crystal & theory & remark & result \\
\hline
double-layer CoCl2 & r²SCAN+rVV10 & - & work of separation 0.209 J/m²; shear stiffness 10.8 GPa/nm; gap between the layers' outermost nuclei 3.093 Å \\
cubic Ag2MoO4(110)/cubic ZnSe2(110) & r²SCAN+rVV10 & - & work of separation 0.85 J/m²; shortest distance across 1.95 Å; interface dipole -0.25 eV \\
chalcopyrite CaGeN2(001)/tetragonal BaTe3(001) & r²SCAN+rVV10 & - & work of separation 1.19 J/m²; shortest distance across 2.09 Å; interface dipole -1.50 eV \\
MgCu2-type YPt2(110)/orthorhombic YAlO3(001) & r²SCAN+rVV10 & this method failed a lab check: work of separation & work of separation 2.05 J/m² \\
rhombohedral KSmS2(10-14)/cubic GaSb(110) & r²SCAN+rVV10 & - & work of separation 0.39 J/m²; shortest distance across 2.46 Å; interface dipole -1.19 eV \\
cubic LaSn3(110)/orthorhombic MgB7(010) & r²SCAN+rVV10 & - & shortest distance across 2.34 Å; interface dipole 0.71 eV \\
R-3m PtTe(0001) on P21/c HfO2(10-1) & r²SCAN+rVV10 & - & shortest distance across 2.73 Å; interface dipole -0.42 eV \\
PdCu on α-Ga2O3(11-20) & r²SCAN with HSE06 band edges & this method failed its lab check & electron barrier 1.37 eV; hole barrier 3.25 eV \\
junction between GaAs1−xPx (x = 0.1875) and GaAs on GaP0.875Sb0.125(001) & HSE06 with spin–orbit coupling & - & electron barrier from the first layer into the second -0.093 eV; hole barrier from the first layer into the second -0.118 eV; theoretical first layer's gap 1.636 eV; theoretical second layer's gap 1.425 eV \\
HfPd3–GaN(0001) interface & r²SCAN with HSE06 band edges & this method failed its lab check & electron barrier 1.36 eV; hole barrier 1.79 eV \\
Al(111)/Mo-ended Mo3Si(110) (A15 structure) stack & r²SCAN+rVV10 & this method failed its lab check & work of separation 4.54 J/m²; work of adhesion (at most twice the metal's surface energy) 2.06 J/m²; contact angle 0 degrees \\
Ru2Si–Si(001) interface, with segregated P & r²SCAN with HSE06 band edges & this method failed its lab check & electron barrier 0.57 eV; hole barrier 0.55 eV \\